formula, symmetry, method, remark, energy of mixing from PbSi5Ge6 and PbSi5C6 in the Cm structure [meV/atom]
PbSi5Ge3C3, Cm, rSCAN, doubtful: it includes the strain energy of another functional's geometry, 294.2